{"compound": "GeSbTe3", "space_group": "Pc, no. 7", "method": "DFT-HSE06", "calculated band gap [eV]": 1.71}
{"compound": "TlLaHg6Ti8O24", "space_group": "Pm-3, no. 200", "method": "r2SCAN+rVV10", "formation energy [eV/atom]": -2.41}
{"compound": "AgZnGaS3", "space_group": "Cm, no. 8", "method": "DFT-r2SCAN", "lattice thermal conductivity in its best direction at 300 K by the Boltzmann equation in r2SCAN [W/(m K)]": 3.73, "mean lattice thermal conductivity with one isotope of each element at 300 K by the Boltzmann equation in r2SCAN [W/(m K)]": 3.18, "share of the heat-carrying phonons' scattering that is by four-phonon collisions at 300 K by the Boltzmann equation in r2SCAN [%]": 27.3, "free path beyond which half of the heat is carried at 300 K by the Boltzmann equation in r2SCAN [nm]": 94.4, "lattice thermal conductivity along a at 300 K by the Boltzmann equation in r2SCAN [W/(m K)]": 2.72, "lattice thermal conductivity along b at 300 K by the Boltzmann equation in r2SCAN [W/(m K)]": 3.73}
{"compound": "La4PdGa6Al6", "space_group": "Im-3m, no. 229", "method": "a learned potential, quasi-harmonic to first order, on a structure that the potential relaxed and DFT didn't", "mean linear thermal expansion at 300 K by a learned potential [10⁻⁶/K]": 13.5, "mean linear thermal expansion from 300 to 1000 K by a learned potential [10⁻⁶/K]": 14.0, "mean Grüneisen parameter at 300 K by a learned potential": 1.65, "thermal pressure coefficient at 300 K by a learned potential [MPa/K]": 3.14, "thermal expansion along a at 300 K by a learned potential [10⁻⁶/K]": 13.5, "thermal expansion along b at 300 K by a learned potential [10⁻⁶/K]": 13.5}